* CaNiO8P2Sr (01-1) [P-1], outermost layer 2 O, subsurface O, from the bulk band edges: HSE06 valence band maximum below the vacuum level 7.42 eV
* Ba(PF6)F [P-1], (010) surface, ending in half a plane of F over F: r²SCAN outward shift δz of outer F atoms with respect to mid-slab 0.00 Å
* monoclinic ZrO2 [P21/c], Hf on Zr's site next to a vacancy of Zr: HSE06 (remark: the host may rearrange around Hf_Zr–v_Zr(-1); Hf_Zr–v_Zr can rearrange into a lower defect) (4-/-) transition level above the valence band 2.00 eV, (4-/-) transition level below the conduction band 3.21 eV
* LaPd3S4 (110) [Pm-3n], outermost layer LaS2, subsurface Pd and, on the other side, outermost layer Pd, subsurface PdS2: r²SCAN mean surface energy γ 0.97 J m⁻², mean tensile surface stress τ (in-plane average) 1.4 N/m
* Ag2O3Te [P2_1/c], Sb atom occupying a Te lattice site, in equilibrium with the phases into which the crystal would decompose: r²SCAN with HSE06 band edges defect formation energy at mid-gap 1.59 eV
* Bi4In2S9 [P-3c1], In on Bi's site, site 4d at 1/3 2/3 0.31, in the growth that favours it most: r²SCAN+rVV10 with HSE06 band edges (remark: further charges may be stable) defect formation energy ΔHD,q (q = 0, EF = EV) -0.05 eV
* alpha-quartz O2Si [P3_221], N atom occupying an O lattice site paired with a N atom occupying an O lattice site: HSE06 (remark: the host may rearrange around N_O–N_O(+3); N_O–N_O(+3) may not be converged) association energy (Fermi energy at the valence band edge, positive if bound) 2.45 eV
* NiPTa4 (100) [P4/mcc], outermost layer P, subsurface Ta: r²SCAN electron work function 4.39 eV
* Gd2Sn0.5Ru1.5O7 [Fd-3m], random-alloy phase: r²SCAN ΔH_mix 9.3 meV atom⁻¹, Ω (regular solution model) 0.272 eV per shared site, mass density 7.76 g/cc, volume in excess of the Vegard's law prediction 0.1 %
* bridgmanite (MgO3Si), Mg-on-Si antisite defect: r²SCAN with HSE06 band edges (remark: further charges may be stable) emission linewidth at 300 K for electron capture by the -1 charge state 0.91 eV
* HgP2 [C2/m]: HSE06 calculated bandgap in the monolayer limit 0.48 eV
* Au2F8Zn [P2_1/c], vacancy on the Zn sublattice: r²SCAN with HSE06 band edges (remark: further charges may be stable) number of unpaired spins in charge state -1 1, number of unpaired spins in charge state -2 0.00